Calculations on GdOCl in P4/nmm (+3% uniaxial strain along [001]) with GAM yield a largest on-site spin moment of 6.740 μ_B, an energy difference ΔE with respect to the unstrained lattice of 0.764 meV/atom and an axial stress under uniaxial loading (tensile positive) of 0.633 GPa.

In the lab, CO2 (solid, Pa-3) at ambient pressure shows a density of 1.627 g/cm³ (143 K). Calculations on CO2 in No. 136 (under 2 GPa) with HSE06+D3 yield an a-axis lattice constant of 4.091 Å, a length of lattice vector c of 4.609 Å, a D_calc of 1.895 g/cm3, an average nearest-neighbor distance ⟨dNN⟩ of 1.161 Å, a minimum first-shell distance around O of 1.161 Å and a distance from oxygen to the furthest atom in its first coordination sphere of 1.161 Å.

With r²SCAN, we obtain for FrTlMnF5 in No. 47 a B0 of 26 GPa.

Calculations on Bi3NbO7 in No. 20 with DD-RSH-CAM yield a calculated band gap of 3.42 eV.